Simulation summary

formula; symmetry; functional; low-frequency dielectric constant
CsO6SbTe; No. 74; r²SCANh; 10